Computed values

crystal & case & theory & remark & result \\
\hline
substitutional F on the O site in amorphous In-Ga-O (In:Ga = 1:5) & site-averaged, E_F at the CBM, relative to ½F2 and ½O2 & HSE06 (relaxed in HSE06) & a learned potential made the glass; not checked against measurements; some of its traps are shallow in r2SCAN, and may ionise in a larger cell & formation energy (charge -1) 0.62 eV \\
Al(C2H5)2Cp adsorbed on Al-terminated Al3Ti(110) & - & rev-vdW-DF2 & this method missed its lab check & formation energy (against Al(C2H5)2Cp(g)) -1.11 eV; formation energy (against Al(s), CH4(g) and H2(g)) 7.52 eV \\